Calculated properties

DFT (PBEsol) predicts that the (110) face of cubic BaCuInH6 (barium copper indium hydride) (space group F-43m) (10.8 Å thick film) has a distance between the film's outermost nuclei of 10.30 Å and a shortest distance between two atoms of 1.557 Å.
DFT (PBEsol) predicts that the (100) face of tetragonal HfO2 (8.9 Å thick film) has a distance between the film's outermost nuclei of 7.243 Å.
DFT (PBE) gives the (0001) face of hexagonal PrH3O3 (3.7 Å thick film) a distance between the film's outermost nuclei of 4.120 Å and a shortest distance between two atoms of 0.969 Å.
r2SCAN meta-GGA predicts that the (001) face of cubic NaH (sodium hydride) (space group Fm-3m) (12.0 Å thick film) has a distance between the film's outermost nuclei of 9.596 Å and a shortest distance between two atoms of 2.386 Å.
DFT (PBEsol) gives the (110) face of orthorhombic Ca3SnH2 (calcium tin hydride) (space group Cmcm) (13.8 Å thick film) a distance between the film's outermost nuclei of 12.58 Å and a shortest distance between two atoms of 2.165 Å.
DFT (PBEsol) gives the (11-20) face of trigonal BaTlSiH (space group P3m1) (9.0 Å thick film) a distance between the film's outermost nuclei of 9.294 Å and a shortest distance between two atoms of 1.844 Å.
DFT (PBEsol) gives the (110) surface of KHS (space group P21/m) (9.5 Å film) a distance between the film's outermost nuclei of 8.777 Å and a shortest distance between two atoms of 1.357 Å.
r2SCAN meta-GGA gives the (111) face of cubic AcH2 (actinium hydride) (space group Fm-3m) (6.7 Å thick film) a distance between the film's outermost nuclei of 5.140 Å and a shortest distance between two atoms of 2.457 Å.
DFT (PBEsol) gives the (11-20) surface of TaWN2 (space group P3m1) (7.6 Å film) a distance between the film's outermost nuclei of 6.664 Å.
DFT (PBE) gives the (0001) face of hexagonal close-packed K (7.8 Å thick film) a distance between the film's outermost nuclei of 3.838 Å.
DFT (PBEsol) predicts that the (11-20) face of rhombohedral Cs2HF (space group R-3m) (8.6 Å thick film) has a distance between the film's outermost nuclei of 6.467 Å and a shortest distance between two atoms of 2.790 Å.
DFT (PBEsol) gives the (11-20) face of hexagonal VSnH (vanadium tin hydride) (space group P-6m2) (8.1 Å thick film) a distance between the film's outermost nuclei of 6.741 Å and a shortest distance between two atoms of 1.677 Å.
DFT (PBEsol) predicts that the (001) face of MoSi2-type AlAu2 (17.5 Å thick film) (remark: doubtful) has a distance between the film's outermost nuclei of 16.04 Å.
DFT (PBE) gives the (11-20) surface of CsRbH2 (space group R-3m) (11.0 Å film) a distance between the film's outermost nuclei of 8.910 Å and a shortest distance between two atoms of 2.883 Å.
DFT (PBE) gives the (110) face of fluorite-type LuH2 (space group Fm-3m) (10.6 Å thick film) a distance between the film's outermost nuclei of 9.101 Å and a shortest distance between two atoms of 2.057 Å.
DFT (PBE) predicts that the (111) face of delta-TiH2 (space group Fm-3m) (17.9 Å thick film) has a distance between the film's outermost nuclei of 17.07 Å and a shortest distance between two atoms of 1.893 Å.
DFT (PBEsol) predicts that the (0001) face of Te-I (4.0 Å thick film) has a distance between the film's outermost nuclei of 1.572 Å.
DFT (PBEsol) gives the (110) face of B1 LiH (7.0 Å thick film) (remark: doubtful) a distance between the film's outermost nuclei of 5.558 Å and a shortest distance between two atoms of 1.885 Å.
DFT (PBEsol) gives the (111) face of simple cubic Ge (6.2 Å thick film) a distance between the film's outermost nuclei of 4.392 Å.
DFT (PBEsol) predicts that the (100) surface of PbCaH4 (space group Pmn21) (9.0 Å film) has a distance between the film's outermost nuclei of 9.520 Å and a shortest distance between two atoms of 2.005 Å.
r2SCAN meta-GGA gives the (010) face of monoclinic Sc3AlN4 (scandium aluminum nitride) (space group C2/m) (6.2 Å thick film) a distance between the film's outermost nuclei of 4.673 Å and a shortest distance between two atoms of 1.863 Å.
DFT-LDA gives the (110) face of tetragonal KNaH2 (potassium sodium hydride) (space group P4/mmm) (10.3 Å thick film) a distance between the film's outermost nuclei of 8.106 Å and a shortest distance between two atoms of 2.304 Å.
DFT (PBE) gives the (111) surface of SrH2 (space group Fm-3m) (13.5 Å film) a distance between the film's outermost nuclei of 11.76 Å and a shortest distance between two atoms of 2.501 Å.
r2SCAN meta-GGA predicts that the (010) surface of cotunnite-type CaH2 (space group Pnma) (8.8 Å film) has a distance between the film's outermost nuclei of 7.888 Å and a shortest distance between two atoms of 2.138 Å.
r2SCAN meta-GGA predicts that the (100) surface of SrHBr (space group P4/nmm) (12.5 Å film) has a distance between the film's outermost nuclei of 10.85 Å and a shortest distance between two atoms of 2.407 Å.
DFT (PBE) predicts that the (11-20) face of trigonal CaGaGeH (space group P3m1) (8.3 Å thick film) has a distance between the film's outermost nuclei of 8.476 Å and a shortest distance between two atoms of 1.688 Å.
DFT (PBE) gives the (100) face of orthorhombic ZrCoH3 (zirconium cobalt hydride) (space group Cmcm) (5.3 Å thick film) a distance between the film's outermost nuclei of 3.990 Å and a shortest distance between two atoms of 1.602 Å.
DFT (PBEsol) predicts that the (100) face of tetragonal K2PtH4 (potassium platinum hydride) (space group I4/mmm) (5.7 Å thick film) has a distance between the film's outermost nuclei of 4.718 Å and a shortest distance between two atoms of 1.635 Å.
DFT (PBEsol) gives the (001) surface of HAlO2 (space group Pa-3) (7.1 Å film) a distance between the film's outermost nuclei of 6.103 Å and a shortest distance between two atoms of 1.024 Å.
DFT (PBE) predicts that the (001) face of stishovite (SiO2) (5.4 Å thick film) (remark: doubtful) has a distance between the film's outermost nuclei of 6.156 Å.
DFT (PBE) predicts that the (110) surface of H4FeO2Cl2 (space group C2/m) (5.8 Å film) has a distance between the film's outermost nuclei of 4.219 Å and a shortest distance between two atoms of 0.976 Å.
DFT (PBE) gives the (100) face of tetragonal CeCu2SiGe (space group I4mm) (4.1 Å thick film) (remark: doubtful) a distance between the film's outermost nuclei of 2.592 Å.